Hf0.5Zr0.5O2 (polar orthorhombic Pca2₁) doped with Gd on 6.25% of the cation sublattice and charge-balanced by vacancies on 1.56% of O sites, (111) film, -1% biaxial strain, one Hf15Zr15Gd2O63 SQS | r2SCAN+rVV10 | mean Bader charge of Gd 2.19 e | mean Bader charge of Hf 2.73 e | mean Bader charge of Zr 2.68 e | mean Bader charge of O -1.36 e
ZrO2 (polar orthorhombic Pca2₁) doped with Gd on 6.25% of the cation sublattice and charge-balanced by vacancies on 1.56% of O sites, epitaxially strained to the (111) plane of the polar phase at -2% biaxial strain, in its own lowest-energy orientation, single Zr30Gd2O63 SQS | r2SCAN+rVV10 (remark: the best-oriented polar phase is strongly distorted) | mean Bader charge of Gd 2.22 e | mean Bader charge of Zr 2.69 e | mean Bader charge of O -1.35 e